{"compound": "Sc3OsAl3Si2", "space_group": "#189", "system": "Mössbauer hyperfine parameters of 189Os", "method": "r²SCAN", "quadrupole coupling (Os) [mm/s]": -0.76, "field gradient Vzz (Os) [×10²¹ V/m²]": -1.07, "field gradient's asymmetry (Os)": 0.00}
{"compound": "BaInOsO6", "space_group": "#149", "system": "Mössbauer hyperfine parameters of 189Os", "method": "r²SCAN", "quadrupole coupling (Os) [mm/s]": -27.99, "field gradient Vzz (Os) [×10²¹ V/m²]": -39.3, "field gradient's asymmetry (Os)": 0.21}
{"compound": "Rb2OsO3", "space_group": "P63/m", "system": "189Os Mössbauer spectrum", "method": "r2SCAN+rVV10", "quadrupole coupling (Os) [mm/s]": 5.17, "field gradient Vzz (Os) [×10²¹ V/m²]": 7.26, "field gradient's asymmetry (Os)": 0.00}
{"compound": "La4RuAg3", "space_group": "#123", "system": "Mössbauer hyperfine parameters of 99Ru", "method": "r²SCAN", "quadrupole coupling (Ru) [mm/s]": 0.11, "field gradient Vzz (Ru) [×10²¹ V/m²]": 1.48, "field gradient's asymmetry (Ru)": 0.00}
{"compound": "PbOsBr6", "space_group": "C2/c", "system": "189Os Mössbauer spectrum", "method": "r2SCAN+rVV10", "quadrupole coupling (Os) [mm/s]": 18.06, "field gradient Vzz (Os) [×10²¹ V/m²]": 25.4, "field gradient's asymmetry (Os)": 0.21}
{"compound": "OsSi4As4", "space_group": "#1", "system": "Mössbauer hyperfine parameters of 189Os", "method": "r²SCAN", "quadrupole coupling (Os) [mm/s]": -2.92, "field gradient Vzz (Os) [×10²¹ V/m²]": -4.10, "field gradient's asymmetry (Os)": 0.75}
{"compound": "Lu2Os2Si2C", "space_group": "C2/m", "system": "189Os Mössbauer spectrum", "method": "r²SCAN", "quadrupole coupling (Os) [mm/s]": -11.66, "field gradient Vzz (Os) [×10²¹ V/m²]": -16.4, "field gradient's asymmetry (Os)": 0.53}
{"compound": "Cs2Pa3OsO12", "space_group": "#166", "system": "Mössbauer hyperfine parameters of 189Os", "method": "r²SCAN", "quadrupole coupling (Os) [mm/s]": 17.44, "field gradient Vzz (Os) [×10²¹ V/m²]": 24.5, "field gradient's asymmetry (Os)": 0.95}
{"compound": "Tl2PbOsO6", "space_group": "R-3", "system": "189Os Mössbauer spectrum", "method": "r²SCAN", "quadrupole coupling (Os) [mm/s]": -1.09, "field gradient Vzz (Os) [×10²¹ V/m²]": -1.53, "field gradient's asymmetry (Os)": 0.00}
{"compound": "RaOs2F12", "space_group": "#2", "system": "Mössbauer hyperfine parameters of 189Os", "method": "r2SCAN+rVV10", "quadrupole coupling (Os) [mm/s]": -1.69, "field gradient Vzz (Os) [×10²¹ V/m²]": -2.37, "field gradient's asymmetry (Os)": 0.75}
{"compound": "CuOs2F12", "space_group": "#2", "system": "Mössbauer hyperfine parameters of 189Os", "method": "r2SCAN+rVV10", "quadrupole coupling (Os) [mm/s]": -6.10, "field gradient Vzz (Os) [×10²¹ V/m²]": -8.56, "field gradient's asymmetry (Os)": 0.83}
{"compound": "TlOsH2Br8", "space_group": "#12", "system": "Mössbauer hyperfine parameters of 189Os", "method": "r2SCAN+rVV10", "quadrupole coupling (Os) [mm/s]": 2.59, "field gradient Vzz (Os) [×10²¹ V/m²]": 3.63, "field gradient's asymmetry (Os)": 0.04}
{"compound": "Li2OsO4", "space_group": "#2", "system": "Mössbauer hyperfine parameters of 189Os", "method": "r²SCAN", "quadrupole coupling (Os) [mm/s]": 16.07, "field gradient Vzz (Os) [×10²¹ V/m²]": 22.6, "field gradient's asymmetry (Os)": 0.78}
{"compound": "MgOs2O6", "space_group": "P42/mnm", "system": "189Os Mössbauer spectrum", "method": "r²SCAN", "quadrupole coupling (Os) [mm/s]": 5.46, "field gradient Vzz (Os) [×10²¹ V/m²]": 7.67, "field gradient's asymmetry (Os)": 0.83}
{"compound": "CaSbTe2F", "space_group": "#129", "system": "Mössbauer hyperfine parameters of 121Sb", "method": "r2SCAN+rVV10", "quadrupole coupling (Sb) [mm/s]": 1.53, "field gradient Vzz (Sb) [×10²¹ V/m²]": -3.48}
{"compound": "Gd3Os2O10", "space_group": "P-1", "system": "189Os Mössbauer spectrum", "method": "r²SCAN", "quadrupole coupling (Os) [mm/s]": -12.44, "field gradient Vzz (Os) [×10²¹ V/m²]": -17.5, "field gradient's asymmetry (Os)": 0.64}
{"compound": "Rb3Os2Br9", "space_group": "#194", "system": "Mössbauer hyperfine parameters of 189Os", "method": "r2SCAN+rVV10", "quadrupole coupling (Os) [mm/s]": 20.05, "field gradient Vzz (Os) [×10²¹ V/m²]": 28.2, "field gradient's asymmetry (Os)": 0.00}
{"compound": "TlOsHCl6", "space_group": "#8", "system": "Mössbauer hyperfine parameters of 189Os", "method": "r2SCAN+rVV10", "quadrupole coupling (Os) [mm/s]": 20.62, "field gradient Vzz (Os) [×10²¹ V/m²]": 29.0, "field gradient's asymmetry (Os)": 0.75}
{"compound": "Li2AgOsCl8", "space_group": "P-1", "system": "189Os Mössbauer spectrum", "method": "r2SCAN+rVV10", "quadrupole coupling (Os) [mm/s]": -9.53, "field gradient Vzz (Os) [×10²¹ V/m²]": -13.4, "field gradient's asymmetry (Os)": 0.30}
{"compound": "RaSr2OsO6(O2)", "space_group": "#10", "system": "Mössbauer hyperfine parameters of 189Os", "method": "r²SCAN", "quadrupole coupling (Os) [mm/s]": 7.99, "field gradient Vzz (Os) [×10²¹ V/m²]": 11.2, "field gradient's asymmetry (Os)": 0.16}
{"compound": "Ba4NiOs2O12", "space_group": "#166", "system": "Mössbauer hyperfine parameters of 189Os", "method": "r²SCAN", "quadrupole coupling (Os) [mm/s]": -4.13, "field gradient Vzz (Os) [×10²¹ V/m²]": -5.80, "field gradient's asymmetry (Os)": 0.00}
{"compound": "KBaOsO4", "space_group": "I4mm", "system": "189Os Mössbauer spectrum", "method": "r²SCAN", "quadrupole coupling (Os) [mm/s]": -21.69, "field gradient Vzz (Os) [×10²¹ V/m²]": -30.5, "field gradient's asymmetry (Os)": 0.00}
{"compound": "Sr2CmOsO6", "space_group": "#14", "system": "Mössbauer hyperfine parameters of 189Os", "method": "r²SCAN", "quadrupole coupling (Os) [mm/s]": 1.12, "field gradient Vzz (Os) [×10²¹ V/m²]": 1.57, "field gradient's asymmetry (Os)": 0.48}
{"compound": "Ba5Os2O9Br2", "space_group": "#194", "system": "Mössbauer hyperfine parameters of 189Os", "method": "r²SCAN", "quadrupole coupling (Os) [mm/s]": 2.73, "field gradient Vzz (Os) [×10²¹ V/m²]": 3.83, "field gradient's asymmetry (Os)": 0.05}